DFT results

DFT (PBEsol) predicts that an isolated sheet of WPCl has a lattice constant a of 3.113 Å and a height between the outermost atoms of 3.351 Å.
DFT (PBEsol) predicts that L12 Pt3Ti (remark: doubtful) has a density of states within about 0.2 eV of the Fermi level of 0.367 states/eV per atom.
r2SCAN+SOC gives WTaSi4(010) surface (space group No. 65) (8.0 Å thick film) (remark: doubtful: it includes the strain energy of another functional's geometry) a surface energy of 2.27 J/m2.
DFT-LDA gives a neutral O interstitial in SeS (space group P2) (24-atom cell, Se-rich) (remark: doubtful: it includes the strain energy of another functional's geometry) a defect formation energy of -1.06 eV.